With EAM (force field), we obtain for Ta11W (Cmmm) (+1.5% biaxial strain in the (001) plane) a strain-induced change in total energy of 6.011 meV/atom and a mean in-plane stress σ∥ (positive = tensile) of 3.622 GPa. Calculations on Ta2V3W (R-3m) (+2% (11-20) biaxial strain) with PET-OMAD-S (machine-learned potential) yield a strain-induced change in total energy of 9.399 meV/atom and a mean in-plane stress σ∥ (positive = tensile) of 4.871 GPa. With DFT (PBEsol), we obtain for PbSn2Mg2Te5 (I4mm) (uniaxially strained by +3% along [110]) a strain-induced change in total energy of 8.435 meV/atom and a uniaxial normal stress (compression negative) of 2.857 GPa. With r²SCAN+rVV10, we obtain for Sc2SeTe2 (R-3m) (+2.4% equibiaxial strain in (0001), other strain components zero) a strain-induced change in total energy of 10.21 meV/atom and a mean in-plane stress σ∥ (positive = tensile) of 2.359 GPa. With SG4, we obtain for InAl2GaSb3As (Pm) (+2% (001) biaxial strain) a strain-induced change in total energy of 6.909 meV/atom and a mean in-plane stress σ∥ (positive = tensile) of 1.902 GPa. Calculations on α-PbO2-type SnO2 (Pbcn) (-4.5% biaxial strain in the (100) plane, other dimensions held) with PET-OMAD-S+D3(BJ) (machine-learned potential) yield a strain-induced change in total energy of 62.68 meV/atom and a mean in-plane stress σ∥ (positive = tensile) of -20.40 GPa. With DFT (PBEsol), we obtain for GaIn4As2Sb3 (I-4m2) (uniaxially strained by +3% along [100]) a strain-induced change in total energy of 5.021 meV/atom and a uniaxial normal stress (compression negative) of 1.731 GPa. With r2SCAN meta-GGA, we obtain for CdHg3Te4 (Pmn21) (-2.25% biaxial strain in the (001) plane, other dimensions held) a strain-induced change in total energy of 11.21 meV/atom and a mean in-plane stress σ∥ (positive = tensile) of -2.284 GPa. With PET-OMat-S (machine-learned potential), we obtain for Ta2Ru (C2/m) (uniaxially strained by -1.2% along [100]) a strain-induced change in total energy of 1.497 meV/atom and a uniaxial normal stress (compression negative) of -2.381 GPa. With N12, we obtain for Li4UO5 (I4/m) (+2.25% biaxial strain in the (001) plane) a strain-induced change in total energy of 3.560 meV/atom and a mean in-plane stress σ∥ (positive = tensile) of 2.928 GPa. With PET-OMat-S (machine-learned potential), we obtain for Ta5Mn4Ir (P4/mmm) (+1.2% uniaxial strain along [110]) a strain-induced change in total energy of 1.259 meV/atom and a uniaxial normal stress (compression negative) of 2.330 GPa. Calculations on LuCuO3 (Pbcm) (+1.5% shear strain between [010] and [001]) with MACE-MPA-0 (machine-learned potential) yield a strain-induced change in total energy of 0.472 meV/atom and a shear stress component of 0.848 GPa.